Computed values

In2SeS, sheet / HSE06@PBE (remark: doubtful) / valence band maximum below the vacuum level: 6.8 eV
ordered Sn₀.₅Ge₀.₅ (P6₃/mmc) / LDA / density of states N(E) averaged over approximately EF ± 0.2 eV: 0.538 states/eV per atom / energy difference ΔE with respect to the P3m1 phase: 81.96 meV/atom